Calculated properties

According to r²SCAN+rVV10, BiNpTe (space group P4/nmm, No. 129) has a cell volume per atom of 31 Å3/atom. At the r²SCAN+rVV10 level, HgSbAs (space group P3m1, No. 156) shows an intraband plasma frequency of 5.32 eV, a √⟨v_F²⟩ of 10.2 ×10⁵ m/s, a λ × ρ_0 of 18.9 ×10⁻¹⁶ Ω m², a minimum plasma frequency of 5.06 eV, a highest plasma frequency ω_p in any direction of 5.81 eV and a ρλ along the most favorable axis of 16.3 ×10⁻¹⁶ Ω m². At the r²SCAN+rVV10 level, CsRbNaSb (space group P-3m1, No. 164) shows a main component V_zz of the EFG tensor at Cs of -2.48 ×10²¹ V/m², an electric field gradient asymmetry η at the cesium nucleus of 0.00, a magnitude of the Cs quadrupole coupling constant of 0.206 MHz, a Cs NQR frequency ν_NQR (highest line) of 0.044 MHz, a main component V_zz of the EFG tensor at Rb of -1.38 ×10²¹ V/m² and an electric field gradient asymmetry η at the rubidium nucleus of 0.00. According to DFT (r2SCAN), Pd6BiSb (space group Pmma, No. 51) has an unscreened Drude plasma energy of 3.80 eV, a lowest of the three principal unscreened plasma energies of 3.31 eV, an energy of the lowest-lying plasmon of 19.30 eV, a Q_LSP (−ε′/ε″) at 633 nm of 0.29, a fraction of incident sunlight absorbed by an opaque specimen of 37 % and a light transmittance τ_v of a 10 nm layer of 26 %. Measurements on FeNi (Fm-3m) find a saturation magnetisation of 1.6 T (300 K, saturation flux density, quasi-static). Measurements on FeNi (L1_0, P4/mmm) find a magnetic anisotropy constant of 1.3 MJ/m³ (298 K). According to r²SCAN + spin-orbit coupling, FeNi (space group C2/m, No. 12) has a magnetic anisotropy energy density of 0.29 MJ/m³, an E_MAE of 0.020 meV per magnetic atom, a μ₀H_K of 0.39 T, a magnetic hardness parameter κ of 0.33, a BH_max limit of 450 kJ/m³ and a μ₀M_spin of 1.83 T. At the DFT (r2SCAN) level, NbNiB2 (space group Pnma, No. 62) shows a CIELAB lightness of 76, a CIELAB a* of -1, a CIELAB b* (+ yellow, − blue) of 2 and a CIELAB chroma C* of 2. At the hybrid DFT (HSE06) level, La3AsTe2 (space group Immm, No. 71) shows a calculated E_g^SOC of 0.00 eV. According to DFT (r2SCAN), Cu4AuZn (space group P21/m, No. 11) has a mean Bader basin volume V_Bader of Cu of 11.7 Å3, a mean Bader basin volume V_Bader of Au of 18.4 Å3 and a mean Bader basin volume V_Bader of Zn of 11.6 Å3.